Calculated properties

* InGaO3 in R-3: DFT-HSE06 computed electronic band gap 3.12 eV [observed: InGaO3 (β-Ga2O3 type, C2/m): band gap = 3.3 eV (approximate)]
* YScTa2O8 in C2, +4.5% shear strain between [100] and [010]: DFT-PBE computed electronic band gap 3.82 eV
* BaZrIn3Sn3 in P4mm: DFT-PBEsol computed electronic band gap 0.00 eV
* Ti3Ta5C4 in P3m1, -1.5% uniaxial strain along [0001]: DFT-r2SCAN computed electronic band gap 0.00 eV
* GeSi5N8 in Pm: DFT (LDA) computed electronic band gap 4.09 eV
* Mg8S4Se3Te in P3m1, +1.5% biaxial strain in the (0001) plane: DFT-PBE computed electronic band gap 1.37 eV
* ZrTiNb2N4 in C2/m, +2% uniaxial strain along [100]: DFT-PBEsol computed electronic band gap 0.00 eV
* Nb2SSe2Te in P3m1, on the lattice of Mo2SSe2Te: DFT-PBE computed electronic band gap 0.00 eV
* WMo3Ru12 in Pmm2, -2% uniaxial strain along [001]: DFT-PBEsol computed electronic band gap 0.00 eV
* Cs2LiSbI6 in Fm-3m, -1.5% biaxial strain in the (001) plane: PBE+D4 computed electronic band gap 1.62 eV
* SnSi7 in Pm, -1.5% biaxial strain in the (001) plane, other dimensions held: WC (remark: doubtful: the gap is so narrow that the bands may be crossed or inverted) computed electronic band gap 0.05 eV
* InAuSb2 in P3m1, on the lattice of InGaSb2: RPBE computed electronic band gap 0.00 eV